[r²SCAN+rVV10] cubic Te [Pm-3m]: average Bader volume of Te = 31.9 Å³
[r²SCAN+rVV10] monoclinic sodium thallium ruthenium chloride NaTlRuCl6 [C2]: average Bader volume of Na = 9.5 Å³, average Bader volume of Tl = 29.6 Å³, average Bader volume of Ru = 12.6 Å³, average Bader volume of Cl = 29.9 Å³
[r²SCAN+U] cubic calcium iron titanium oxide CaFe3Ti4O12 [Im-3]: average Bader volume of Ca = 11.3 Å³, average Bader volume of Fe = 10.0 Å³, average Bader volume of Ti = 6.7 Å³, average Bader volume of O = 11.8 Å³
[r²SCAN+rVV10] K2SiAs2 [Ibam]: average Bader volume of K = 23.2 Å³, average Bader volume of Si = 13.4 Å³, average Bader volume of As = 42.5 Å³
[r2SCAN] orthorhombic strontium lanthanum palladium arsenide SrLa2Pd4As4 [Pmmm]: average Bader volume of Sr = 18.2 Å³, average Bader volume of La = 21.8 Å³, average Bader volume of Pd = 20.7 Å³, average Bader volume of As = 22.3 Å³
[r2SCAN] tetragonal intermetallic Ni9Pt2Cu [P4/mmm]: average Bader volume of Ni = 10.5 Å³, average Bader volume of Pt = 16.5 Å³, average Bader volume of Cu = 10.7 Å³
[r2SCAN] cubic In4GeS4 [Pa-3]: average Bader volume of In = 20.9 Å³, average Bader volume of Ge = 28.1 Å³, average Bader volume of S = 30.3 Å³
[r2SCAN] monoclinic sodium platinum oxide Na3PtO4 [P2/c]: average Bader volume of Na = 7.8 Å³, average Bader volume of Pt = 12.4 Å³, average Bader volume of O = 14.3 Å³